{"formula": "(101)-oriented α-cristobalite SiO2 with a single-silanol surface concentration of 4.9 × 10¹⁴ cm⁻²", "case": "surface O atom (bonded to H and Si, and to Hf of the adsorbate; 0.2 Å below the adsorbate-free surface's top heavy atom) beside the adsorbed product of the step Al-O-H* + HfCl4 → Al-O-HfCl3* + HCl (earlier: AlMe3 monomer binds at O-H and loses Me as CH4, then H2O replaces the grafted group's Me with OH, releasing CH4 (twice)), surface coverage 0.61 nm⁻²", "xc": "PBEsol ΔSCF on r²SCAN+rVV10 geometries", "remark": "its lab check passed, but had no case like this; the product may have lower forms", "O 1s XPS peak position on a binding-energy scale zeroed at the adsorbate-free surface's vacuum level and calibrated with one measured line [eV]": 539.45, "ΔBE(O 1s) vs. the substrate peak [eV]": 1.51}